First-principles data

[rev-vdW-DF2] single Ir-for-Ni substitution 3.8 Å under the terminating Si plane of NiSi2(111) (remark: this method missed its lab check on pure metals): ΔE for host + Ir(s) → host with Ir replacing one Ni + Ni(s, ferromagnetic) = -0.56 eV
[rev-vdW-DF2] S_Ti defect 1.1 Å beneath the Si/Ti-terminated (0001) surface of Ti5Si3, off-site relaxation of S (remark: this method missed its lab check on pure metals; metastable, as the impurity lies over 1 eV lower away from the site): substitution energy of S for Ti (S referenced to gas-phase H2S minus H2, Ti to solid Ti) = 2.24 eV, segregation energy ΔE_seg referenced to a like site 3.8 Å beneath the surface (negative values favour this site) = 0.02 eV